Computed values

Task: estimate the r²SCAN+rVV10//rev-vdW-DF2 result for the reaction Ru(CH2CHCHCH2)(PhEt)* → Ru(CH2CHCHCH)(PhEt)* + H* on Ru(0001) precovered with 10.1 H per nm² (1.59 nm² cell, PhEt: ethylbenzene) (remark: the same calculation in rev-vdW-DF2 missed its lab check on clean surfaces' barriers; the search may have missed a lower arrangement of the layer).
Answer: transition-state energy referenced to the vapour-phase reactant -2.63 eV and TS energy shift, covered minus clean surface, gas-referenced 0.93 eV

Q: What does optB88-vdW//rev-vdW-DF2 give for the reaction Ir(MeCp)(cod)* → Ir(cyclo[CCH2CH2CHCHCH2CH2CH])(MeCp)* + H* on Ir(211) precovered with 1.1 (MeCp) per nm² (1.82 nm² cell, cod: 1,5-cyclooctadiene) (remark: the same calculation in rev-vdW-DF2 missed its lab check on clean surfaces' barriers)?
A: The transition-state energy referenced to the vapour-phase reactant is -3.30 eV.

Q: What does optB88-vdW//rev-vdW-DF2 give for the reaction MoCp2Cl2* → MoCp2Cl* + Cl* on Mo(110) precovered with 3.4 C2H5 per nm² (1.75 nm² cell) (remark: the same calculation in rev-vdW-DF2 missed its lab check on clean surfaces' barriers; any barrier to entering the layer is left out)?
A: The transition-state energy referenced to the vapour-phase reactant is -2.05 eV.

Task: estimate the RPBE//rev-vdW-DF2 result for the reaction Rh(EtCp)(cod)* → Rh(cyclo[C(CHCH3)CHCHCHCH])(cod)* + H* on Rh(111) precovered with 5.7 NH per nm² (1.57 nm² cell, cod: 1,5-cyclooctadiene) (remark: any barrier to entering the layer is left out).
Answer: transition-state energy referenced to the vapour-phase reactant 2.69 eV